Calculated properties

SiH3(NEt2) adsorbed on bare Mo(110), molecularly adsorbed at 0.89 per nm²
functional: rev-vdW-DF2
remark: the same calculation in r2SCAN+rVV10 missed its lab check; at best metastable, as a reacted form is lower in r2SCAN+rVV10
electronic adsorption energy ΔE_ads, exothermic negative: -3.06 eV